Formula & Case & Theory & Remark & Energy relative to the separated atoms at R = 0.3 Å [eV] & Energy relative to the separated atoms at R = 0.35 Å [eV] & Energy relative to the separated atoms at R = 0.4 Å [eV] & Energy relative to the separated atoms at R = 0.45 Å [eV] & Energy relative to the separated atoms at R = 0.5 Å [eV] & Energy relative to the separated atoms at R = 0.6 Å [eV] \\
\hline
free pair of neutral helium and selenium atoms & most stable electronic state found, E = 0 for the dissociated atoms & scalar-relativistic LDA & not checked against measurements & 567.8 & 396.2 & 288.3 & 215.4 & 163.0 & 94.28 \\